DFT results

## HfSiC2 (P6_3mc), (10-10) plane strained biaxially by +1.5%, remaining dimensions unchanged
PBE+SOC results
strain energy per atom: 7.030 meV/atom
mean in-plane stress (negative in compression): 5.479 GPa

## Ga (Cmce), ε_biax = +0.5% in the (100) plane
DFT-PBE results
remark: doubtful: the k-mesh, or the interpolation on it, may be too coarse
strain energy per atom: 0.384 meV/atom
mean in-plane stress (negative in compression): 0.468 GPa

## WTeSe, sheet, biaxial in-plane strain ε = +1.5%
PET-OMat-S (machine-learned potential) results
strain energy per atom: 5.594 meV/atom
avg. in-plane σ2D (tension > 0): 1.710 N/m

## 10H-ZnS, uniaxial [11-20] strain of -1.5%
PET-MAD-S 1.6+D3(BJ) (machine-learned potential) results
strain energy per atom: 1.390 meV/atom
uniaxial stress (tension positive): -1.503 GPa

## MoCSi (I4mm), ε_biax = +2% in the (001) plane
DFT-PBEsol results
remark: doubtful
strain energy per atom: 10.12 meV/atom

## RhCo3Ni4Al8 (P4/mmm), uniaxial strain ∥ [001]: +2.4%, transverse dimensions constant
PET-OMAD-S (machine-learned potential) results
strain energy per atom: 3.688 meV/atom
uniaxial stress (tension positive): 4.118 GPa

## GeSi2O6 (C222), (100) plane strained biaxially by +3.6%, remaining dimensions unchanged
MACE-MPA-0 (machine-learned potential) results
strain energy per atom: 29.88 meV/atom
mean in-plane stress (negative in compression): 8.416 GPa

## Ba2ZrTiO6 (P4/mmm), uniaxial [110] strain of +1.2%
DFT-PBE results
strain energy per atom: 1.448 meV/atom
uniaxial stress (tension positive): 2.836 GPa

## Hf3ScTi4Si8 (Pm), ε_biax = +1.6% in the (001) plane
PET-OMat-S (machine-learned potential) results
strain energy per atom: 7.455 meV/atom
mean in-plane stress (negative in compression): 4.450 GPa

## Ag4TeO5 (P-1), ε_biax = +2% in the (010) plane
DFT-PBEsol results
strain energy per atom: 2.365 meV/atom
mean in-plane stress (negative in compression): 1.533 GPa

## Ta2NbN3 (R32), +0.8% biaxial strain in the (10-10) plane
DFT (r2SCAN) results
strain energy per atom: 3.359 meV/atom
mean in-plane stress (negative in compression): 6.294 GPa

## GaAlP2 (P-4m2), (110) plane strained biaxially by +2.4%, remaining dimensions unchanged
rSCAN results
strain energy per atom: 14.36 meV/atom
mean in-plane stress (negative in compression): 4.520 GPa

## V2TaTiC4 (P2/c), ε_biax = -0.75% in the (100) plane
GFN1-xTB (tight binding) results
remark: doubtful: it relaxed to a cell whose proportions differ from the given one's by over 8%
strain energy per atom: 1.630 meV/atom
mean in-plane stress (negative in compression): -4.797 GPa

## ZrTiH4 (C2/m), -3% biaxial strain in the (001) plane, other dimensions held
MACE-MPA-0 (machine-learned potential) results
remark: doubtful
strain energy per atom: 15.78 meV/atom
mean in-plane stress (negative in compression): -10.85 GPa

## Pb2SnSeTe2 (Cm), (100) plane strained biaxially by -2.25%, remaining dimensions unchanged
DFT (r2SCAN) results
strain energy per atom: 8.078 meV/atom
mean in-plane stress (negative in compression): -1.835 GPa

## Ga4Te2SeS (P3m1), uniaxial [11-20] strain of -1.6%
MACE-MPA-0+D3(BJ) (machine-learned potential) results
strain energy per atom: 1.293 meV/atom
uniaxial stress (tension positive): -0.976 GPa

## WS2 (P6_3/mmc), ε_biax = +2.4% in the (0001) plane
GFN1-xTB (tight binding) results
strain energy per atom: 13.95 meV/atom
mean in-plane stress (negative in compression): 5.250 GPa

## GaAlO3 (R3), +2% biaxial strain in the (0001) plane
PET-OMat-S (machine-learned potential) results
strain energy per atom: 10.88 meV/atom
mean in-plane stress (negative in compression): 8.603 GPa

## Ge5Si2C (P3m1), +1% biaxial strain in the (0001) plane, other dimensions held
PET-OMat-S (machine-learned potential) results
strain energy per atom: 2.207 meV/atom
mean in-plane stress (negative in compression): 1.738 GPa

## Sn4Ge4SeTe7 (Cm), -2.25% biaxial strain in the (100) plane, other dimensions held
DFT-PBEsol results
strain energy per atom: 9.860 meV/atom
mean in-plane stress (negative in compression): -2.505 GPa

## 2H-WSe2, (0001) plane strained biaxially by -3.6%, remaining dimensions unchanged
optB88-vdW results
strain energy per atom: 41.38 meV/atom
mean in-plane stress (negative in compression): -9.248 GPa

## TiGeO4 (Cmmm), ε_biax = +2% in the (100) plane
DFT-PBE results
strain energy per atom: 12.58 meV/atom
mean in-plane stress (negative in compression): 9.770 GPa

## MgZn3O4 (Cm), +2% uniaxial strain along [001]
SevenNet-0 (machine-learned potential) results
strain energy per atom: 1.748 meV/atom
uniaxial stress (tension positive): 2.306 GPa

## TiWO4 (Cmmm), (001) plane strained biaxially by +2.4%, remaining dimensions unchanged
CHGNet 0.3.0 (machine-learned potential) results
remark: doubtful: it relaxed to a cell whose proportions differ from the given one's by over 8%
strain energy per atom: 9.677 meV/atom
mean in-plane stress (negative in compression): 6.197 GPa